Calculated properties

Calculations on an O atom (neighbours Zn at 1.98 Å (which has 4 O), Zn at 2.00 Å (4 O), Zn at 2.03 Å (4 O), Zn at 2.04 Å (4 O)) in amorphous Ga-Zn oxide (Ga:Zn = 1:5) (defect-free, quenched sample 4) with LAK ΔSCF on r2SCAN geometries (remark: not checked against measurements; a learned potential made the glass) yield a ΔBE(O 1s) relative to the O mean in the defect-free film of 0.17 eV.
With r2SCAN ΔSCF on HSE06 geometries, we obtain for an O atom (bonded to 2 Si at 1.61 Å with an angle of 135°; 3.5 Å from the defect's centre; 2.2 Å into the amorphous SiO2 from the interface) at a Ge dangling bond (backed by two Ge and one Si) with added F (charge 0; 0.2 Å into the amorphous SiO2 from the interface) in a stack of SiO2 on relaxed Si0.25Ge0.75(001) (remark: atoms' shifts narrowly missed their lab check; one small model of the interface; the alloy is an ordered stand-in) an O 1s chemical shift relative to the same atom in the absence of the defect of -0.10 eV.
With HSE06 ΔSCF, we obtain for an O atom (bonded to 4 Ga at 1.85 to 2.17 Å; 5.0 Å from the defect's centre; 3.4 Å into the β-Ga2O3 from the interface) at an O vacancy (charge 0; 3.1 Å into the β-Ga2O3 from the interface) in a stack of amorphous Al2O3 on the (-201) surface of β-Ga2O3 (remark: atoms' shifts narrowly missed their lab check; one small model of the interface; the glass has partly ordered) a ΔEB(O 1s) relative to the mean line in defect-free β-Ga2O3 of 0.04 eV.
Calculations on an O atom (neighbours Ga at 1.85 Å (which has 4 O), Ga at 1.92 Å (4 O), Zn at 1.96 Å (4 O); 2.76 Å from the defect) at an O vacancy (charge 0; the missing O was bonded to 2 Ga and 1 Zn; nearest metals Zn at 1.5 Å, Ga at 1.9 Å, Ga at 2.4 Å, Zn at 3.2 Å and Zn at 3.4 Å) in gallium zinc oxide (amorphous, 1 Ga per 2 Zn) with HSE06 ΔSCF on r2SCAN geometries (remark: not checked against measurements; a learned potential made the glass) yield a ΔBE(O 1s) relative to the O mean in the defect-free film of 0.49 eV.
Calculations on an O atom (bonded to C and Hf) of intact adsorbed Hf(OiPr)4 on clean Mo(110) surface (coverage 0.65 per nm²) with RPBE ΔSCF on r2SCAN+rVV10 geometries (remark: not checked against measurements; a charge-transfer final state, so the main line may lie higher) yield a core-level O 1s binding-energy shift (relative to O bonded to C and Hf in gaseous Hf(OiPr)4, after adding the adsorbate-free surface's work function) of -0.48 eV.
Calculations on an O atom (in C10H10O3Y; bonded to 2 O) of the adsorbed product of the step O-Y(C5H5)2* + O3 → O-Y(C5H5)(C5H5O3)* (earlier: YCp3 binds at O-H and loses Cp as CpH) on α-cristobalite SiO2(101) surface with 4.9 single silanol groups per nm² (coverage 0.61 per nm²) with PBEsol ΔSCF on r2SCAN+rVV10 geometries (remark: not checked against measurements; the product may have lower forms; less sure, as electrons probably drifted into a level that the hole pulls down) yield an oxygen 1s core-level binding-energy shift relative to O bonded to 2 O in gaseous O3 of -7.32 eV.
With HSE06 ΔSCF on r2SCAN geometries, we obtain for an O atom (neighbours Ga at 1.81 Å (which has 4 O), Ga at 1.84 Å (4 O), Ga at 2.03 Å (5 O)) in Ga2O3 (amorphous) (defect-free, quenched sample 7) (remark: not checked against measurements; a learned potential made the glass) a ΔBE(O 1s) relative to the O mean in the defect-free film of 0.49 eV.
Calculations on an O atom (bonded to 2 Si at 1.67 to 1.69 Å and 1 Hf at 2.48 Å; 0.6 Å into the amorphous SiO2 from the SiO2/HfO2 interface nearest the channel's lower face) in a stack of HfO2/SiO2 on (001) Si0.5Ge0.5 coherently strained to silicon with r2SCAN ΔSCF on HSE06 geometries (remark: atoms' shifts narrowly missed their lab check; one small model of the interface; the alloy is an ordered stand-in) yield an O 1s BE shift (vs. mean line inside the a-SiO2 on top of the channel) of 0.47 eV.
With r2SCAN ΔSCF, we obtain for an O atom (neighbours Zn at 1.88 Å (which has 3 O), Zn at 1.99 Å (4 O), In at 2.22 Å (5 O), In at 2.39 Å (6 O); 2.98 Å from the defect) at an O vacancy (charge +2; the missing O was bonded to 1 Ga and 2 Zn; nearest metals Zn at 2.1 Å, Zn at 2.3 Å, Ga at 2.9 Å, Zn at 3.1 Å and Zn at 3.2 Å) in amorphous In-Ga-Zn-O (In:Ga:Zn = 1:1:4) (remark: not checked against measurements; a learned potential made the glass; without the cell's charged background, about 0.2 eV higher per unit of positive charge) a ΔBE(O 1s) relative to the O mean in the defect-free film of 0.26 eV.
Calculations on a pair made of a La substitutional on Zr and an interstitial F atom in monoclinic ZrO2 [P21/c] (charge -2, atom: O with 3 Zr at 2.01 to 2.89 Å, 1 La at 2.37 Å, 1 F at 2.40 Å and 1 O at 2.41 Å, 2.4 Å from the defect) with HSE06 ΔSCF on r2SCAN geometries (remark: such values missed their lab check) yield an O 1s core-level shift relative to the same site in the perfect crystal of -0.99 eV and a ΔEB(O 1s) relative to the perfect-crystal O site average of -1.24 eV.
Calculations on an O atom (neighbours Zn at 2.05 Å (which has 4 O), In at 2.16 Å (5 O), In at 2.16 Å (5 O), In at 2.38 Å (6 O); 2.57 Å from the defect) at an O vacancy holding one H (charge -1; as H on metal; the missing O was bonded to 1 Ga and 2 Zn; nearest metals Zn at 1.6 Å, Ga at 1.6 Å, Zn at 2.6 Å, Zn at 2.7 Å and Zn at 3.4 Å) in amorphous In-Ga-Zn-O (In:Ga:Zn = 2:1:1) with HSE06 ΔSCF on r2SCAN geometries (remark: not checked against measurements; a learned potential made the glass; it may ionize in a larger cell; metals trap two of the electrons, and in HSE06 such forms are almost never as stable as charge +1; without the cell's charged background, about 0.2 eV higher per unit of positive charge) yield a ΔBE(O 1s) relative to the O mean in the defect-free film of -0.45 eV.
With HSE06 ΔSCF, we obtain for an O atom (bonded to 1 H at 1.00 Å, 1 Ga at 1.84 Å and 1 Zn at 2.02 Å; bonded to the added H; 0.7 Å into the amorphous InGa3Zn2O8 from the interface) at N on O's site with added H (charge +4; spin moment 2 μB; 0.4 Å into the amorphous InGa3Zn2O8 from the interface) in a stack of amorphous Al2O3/amorphous InGa3Zn2O8 heterostructure (remark: atoms' shifts narrowly missed their lab check; one small model of the interface; the mean of any spin-split line; includes a wider rearrangement of the stack; an unsure alignment) an O 1s chemical shift relative to the same atom in the absence of the defect of 2.03 eV.
Calculations on an O atom (bonded to 1 O at 1.46 Å, 1 Zn at 2.13 Å, 1 Ga at 2.25 Å and 1 In at 2.35 Å; bonded to the added O; 3.3 Å into the amorphous InGaZnO4 from the interface) at interstitial O (charge 0; 3.2 Å into the amorphous InGaZnO4 from the interface) in a stack of amorphous SiO2/amorphous InGaZnO4 heterostructure with HSE06 ΔSCF (remark: atoms' shifts narrowly missed their lab check; one small model of the interface; includes a wider rearrangement of the stack) yield a ΔBE(O 1s) vs. the interior mean of defect-free amorphous InGaZnO4 of 1.61 eV.
Calculations on an O atom (neighbours Zn at 1.98 Å (which has 4 O), Zn at 1.98 Å (3 O), Zn at 2.08 Å (6 O), In at 2.23 Å (6 O); 2.5 Å from the defect) at an O vacancy holding one H (charge -1; as H on metal; the missing O was bonded to 1 In and 3 Zn; nearest metals Zn at 2.2 Å, Zn at 2.2 Å, Zn at 2.2 Å, In at 2.3 Å and Zn at 2.7 Å) in indium zinc oxide (amorphous, 1 In per 1 Zn) with r2SCAN ΔSCF (remark: not checked against measurements; a learned potential made the glass; it may ionize in a larger cell; metals trap two of the electrons, and in HSE06 such forms are almost never as stable as charge +1; without the cell's charged background, about 0.2 eV higher per unit of positive charge) yield a ΔBE(O 1s) relative to the O mean in the defect-free film of -0.03 eV.
With RPBE ΔSCF on r2SCAN+rVV10 geometries, we obtain for an O atom (bonded to C and Ru; O-C 1.27 Å, O-Ru 2.05 Å) of intact adsorbed Ru(acac)3 on bare Ru(0001) (coverage 0.63 per nm²) (remark: not checked against measurements; partly dissociated, with a bond stretched by over 18%; a charge-transfer final state, so the main line may lie higher) a work-function-corrected O 1s binding energy shift vs. O with 2 bonded H neighbours in H2O vapour (Φ of the adsorbate-free surface added) of -3.71 eV.
Calculations on an O atom (bonded to 3 Al at 1.79 to 1.90 Å; 3.4 Å from the defect's centre; 3.8 Å into the amorphous Al2O3 from the other interface) at an O vacancy (charge +2; 4.4 Å into the amorphous Al2O3 from the interface) in a stack of amorphous Al2O3 on amorphous SiO2 with PBEsol ΔSCF on HSE06 geometries (remark: atoms' shifts narrowly missed their lab check; one small model of the interface; includes a wider rearrangement of the stack) yield an O 1s chemical shift relative to the same atom in the absence of the defect of 1.04 eV, an initial-state contribution to the O 1s core-level shift relative to the same atom without the defect of 0.97 eV and a core-hole screening contribution to the O 1s shift with respect to the same atom in the absence of the defect of 0.07 eV.
With HSE06 ΔSCF, we obtain for an O atom (bonded to 1 H at 1.05 Å, 1 Ga at 1.87 Å and 1 In at 2.14 Å; bonded to the added H; 5.9 Å into the amorphous In3GaZn2O8 from the interface) at interstitial H (charge +1; 6.2 Å into the amorphous In3GaZn2O8 from the interface) in a stack of amorphous HfO2/amorphous In3GaZn2O8 heterostructure (remark: atoms' shifts narrowly missed their lab check; one small model of the interface) an O 1s chemical shift relative to the same atom in the absence of the defect of 1.28 eV.
Calculations on an O atom (neighbours Ga at 1.83 Å (which has 4 O), Zn at 1.92 Å (3 O), Zn at 1.92 Å (4 O); 2.86 Å from the defect) at an O vacancy (charge 0; the missing O was bonded to 1 Ga and 2 Zn; nearest metals Ga at 1.5 Å, Zn at 1.6 Å, Zn at 1.7 Å, Zn at 3.5 Å and Zn at 3.6 Å) in amorphous Ga-Zn oxide (Ga:Zn = 1:1) with r2SCAN ΔSCF (remark: not checked against measurements; a learned potential made the glass) yield a ΔBE(O 1s) relative to the O mean in the defect-free film of -0.29 eV.
Calculations on an O atom (of a hydroxyl; neighbours Ga at 1.95 Å (which has 6 O), In at 2.18 Å (6 O); H at 0.984 Å; 0.98 Å from the defect) at two interstitial H from a split H2 (charge 0; as one H on metal and a hydroxyl; the metals nearest to either H are In at 1.9 Å, In at 2.4 Å, Ga at 2.4 Å, In at 2.5 Å and In at 2.9 Å) in amorphous In-Ga oxide (In:Ga = 3:1) with HSE06 ΔSCF on r2SCAN geometries (remark: a learned potential made the glass) yield a ΔBE(O 1s) relative to the O mean in the defect-free film of 1.14 eV.
Calculations on In on Hf's site next to S on O's site in monoclinic HfO2 [P21/c] (charge +1, on the O site with 3 Hf at 2.04 to 2.14 Å, atom: O with 1 S at 1.71 Å, 2 Hf at 2.13 to 2.19 Å and 1 In at 2.47 Å, 1.7 Å from the defect) with HSE06 ΔSCF on r2SCAN geometries (remark: such values missed their lab check) yield an O 1s core-level shift relative to the same site in the perfect crystal of 2.11 eV and a ΔEB(O 1s) relative to the perfect-crystal O site average of 1.85 eV.
Calculations on an O atom (bonded to 3 Hf at 2.06 to 2.40 Å; 1.9 Å from the defect's centre; 1.6 Å into the amorphous HfO2 from the interface) at an O vacancy (charge +2; at the interface) in a stack of amorphous HfO2/amorphous In2O3 heterostructure with r2SCAN ΔSCF on HSE06 geometries (remark: atoms' shifts narrowly missed their lab check; one small model of the interface; includes a wider rearrangement of the stack) yield an O 1s chemical shift relative to the same atom in the absence of the defect of 0.82 eV.
With PBEsol ΔSCF on r2SCAN+rVV10 geometries, we obtain for an O atom (in C4H10AlO; bonded to C and Al; accepting an H bond from O) of the adsorbed product of the step O-H* + AlMe2(OiPr) → O-AlMe(OiPr)* + CH4 on hydroxylated α-Al2O3(0001), with 15.3 bridging OH per nm² (coverage 0.73 per nm²) (remark: its lab check passed, but had no case like this; the product may have lower forms) a binding energy offset of the oxygen 1s photoemission peak from the substrate's own peak of 0.46 eV.
Calculations on an O atom (bonded to 2 Si at 1.64 Å with an angle of 149°; 1.6 Å from the defect's centre; at the Si/SiO2 interface at the channel's lower face) at a Si dangling bond (backed by two Si and one O) (charge 0; spin moment 1 μB; 0.5 Å into the Si from the Si/SiO2 interface at the channel's lower face) in a stack of Hf0.5Zr0.5O2/SiO2 gate stack on Si(001) with HSE06 ΔSCF (remark: atoms' shifts narrowly missed their lab check; one small model of the interface; the mean of any spin-split line) yield an O 1s chemical shift relative to the same atom in the absence of the defect of -0.08 eV.
Calculations on an O atom (bonded to H and C, and to La of the surface; donating an H bond to O) of intact adsorbed hexafluoroacetylacetone (enol) on La2O3(0001) (hexagonal, hydroxylated, 10.0 OH/nm²) (coverage 0.83 per nm²) with PBEsol ΔSCF on r2SCAN+rVV10 geometries (remark: not checked against measurements; one of several forms of this termination; the surface is metastable, as it has a lower form; a bond of the surface opens; a little less sure, as it converged slowly) yield a ΔEB(O 1s) relative to O bonded to H and C in the free Hhfac molecule of -4.20 eV.
Calculations on an O atom (neighbours Ga at 1.91 Å (which has 6 O), Ga at 1.98 Å (5 O), In at 2.05 Å (5 O), In at 2.55 Å (6 O); 2.38 Å from the defect) at an O vacancy holding one H (charge -1; as H on metal; the missing O was bonded to 2 In and 1 Ga; nearest metals Ga at 1.9 Å, In at 2.1 Å, In at 2.3 Å, In at 3.2 Å and Ga at 3.3 Å) in indium gallium oxide (amorphous, 2 In per 1 Ga) with r2SCAN ΔSCF (remark: not checked against measurements; a learned potential made the glass; metals trap two of the electrons, and in HSE06 such forms are almost never as stable as charge +1; without the cell's charged background, about 0.2 eV higher per unit of positive charge) yield a ΔBE(O 1s) relative to the O mean in the defect-free film of -0.11 eV.
With LAK ΔSCF on r2SCAN geometries, we obtain for an O atom (neighbours In at 2.09 Å (which has 5 O), In at 2.10 Å (5 O), In at 2.27 Å (6 O), In at 2.34 Å (5 O); 2.43 Å from the defect) at an O vacancy holding one H (charge -1; as H on metal; the missing O was bonded to 4 In; nearest metals In at 2.0 Å, In at 2.2 Å, In at 2.3 Å, In at 2.4 Å and Zn at 3.3 Å) in indium zinc oxide (amorphous, 5 In per 1 Zn) (remark: not checked against measurements; a learned potential made the glass; it may ionize in a larger cell; metals trap two of the electrons, and in HSE06 such forms are almost never as stable as charge +1; without the cell's charged background, about 0.2 eV higher per unit of positive charge) a ΔBE(O 1s) relative to the O mean in the defect-free film of 0.01 eV.
With LAK ΔSCF on r2SCAN geometries, we obtain for an O atom (neighbours Ga at 1.84 Å (which has 4 O), In at 2.11 Å (3 O), In at 2.13 Å (5 O); 1.97 Å from the defect) at an O vacancy with one H 3.4 Å away (charge -1; as H on metal; the missing O was bonded to 3 In and 1 Ga; the metals nearest to the vacant site are In at 1.5 Å, In at 2.0 Å, Ga at 2.2 Å, In at 3.3 Å and Ga at 3.6 Å) in indium gallium oxide (amorphous, 1 In per 1 Ga) (remark: not checked against measurements; a learned potential made the glass; metals trap two of the electrons, and in HSE06 such forms are almost never as stable as charge +1; without the cell's charged background, about 0.2 eV higher per unit of positive charge) a ΔBE(O 1s) relative to the O mean in the defect-free film of -0.33 eV.
Calculations on an O atom (bonded to 3 Hf at 2.05 to 2.08 Å; 1.4 Å from the defect's centre; 2.6 Å into the amorphous HfO2 from the SiO2/HfO2 interface nearest the channel's upper face) at an O vacancy (charge 0; 1.6 Å into the amorphous HfO2 from the SiO2/HfO2 interface nearest the channel's upper face) in a stack of HfO2/SiO2 gate stack on Si(001) with PBEsol ΔSCF on HSE06 geometries (remark: atoms' shifts narrowly missed their lab check; one small model of the interface; atoms move off their sites; the defect has rebonded away from its first site; a final state kept from drawing electrons into an empty level; without the defect, a final state kept from drawing electrons into an empty level) yield an O 1s chemical shift relative to the same atom in the absence of the defect of 0.01 eV, an initial-state contribution to the O 1s core-level shift relative to the same atom without the defect of 0.03 eV and a core-hole screening contribution to the O 1s shift with respect to the same atom in the absence of the defect of -0.02 eV.
With LAK ΔSCF on r2SCAN geometries, we obtain for an O atom (neighbours Zn at 1.89 Å (which has 4 O), Zn at 1.93 Å (3 O), Zn at 2.00 Å (4 O), Zn at 2.24 Å (4 O); 2.97 Å from the defect) at an O vacancy holding one H (charge +1; as H on metal; the missing O was bonded to 4 Zn; nearest metals Zn at 1.9 Å, Zn at 1.9 Å, Zn at 2.4 Å, Zn at 3.1 Å and Zn at 3.2 Å) in indium zinc oxide (amorphous, 1 In per 2 Zn) (remark: not checked against measurements; a learned potential made the glass; without the cell's charged background, about 0.2 eV higher per unit of positive charge) a ΔBE(O 1s) relative to the O mean in the defect-free film of 0.02 eV.
Calculations on an O atom (of a hydroxyl; neighbours In at 2.10 Å (which has 5 O), In at 2.27 Å (6 O); H at 0.981 Å; 0.98 Å from the defect) at interstitial H (charge +1; as a hydroxyl; nearest metals In at 2.6 Å, In at 2.6 Å, In at 2.6 Å, In at 2.7 Å and In at 2.8 Å) in In2O3 (amorphous) with r2SCAN ΔSCF (remark: a learned potential made the glass; without the cell's charged background, about 0.2 eV higher per unit of positive charge) yield a ΔBE(O 1s) relative to the O mean in the defect-free film of 1.26 eV.
With HSE06 ΔSCF on r2SCAN geometries, we obtain for an O atom (of a hydroxyl; neighbours Ga at 1.84 Å (which has 4 O), Ga at 1.92 Å (5 O); H at 0.993 Å; 0.99 Å from the defect) at interstitial H (charge +1; as a hydroxyl; nearest metals Ga at 2.3 Å, Ga at 2.4 Å, Ga at 2.6 Å, Ga at 3.3 Å and Ga at 3.3 Å) in gallium zinc oxide (amorphous, 2 Ga per 1 Zn) (remark: a learned potential made the glass; without the cell's charged background, about 0.2 eV higher per unit of positive charge) a ΔBE(O 1s) relative to the O mean in the defect-free film of 1.24 eV.
With HSE06 ΔSCF on r2SCAN geometries, we obtain for an O atom (neighbours Ga at 1.81 Å (which has 4 O), Ga at 1.88 Å (5 O), In at 2.14 Å (6 O)) in indium gallium oxide (amorphous, 1 In per 2 Ga) (defect-free, quenched sample 6) (remark: not checked against measurements; a learned potential made the glass) a ΔBE(O 1s) relative to the O mean in the defect-free film of -0.38 eV.